DFT results

Q: What does rev-vdW-DF2 give for adsorbed Mo(CH3C(CH2)(CH3)N) on Mo(110)?
A: The adsorbate Mo–N bond length is 2.13 angstrom and the adsorbate C–N bond length is 1.50 angstrom.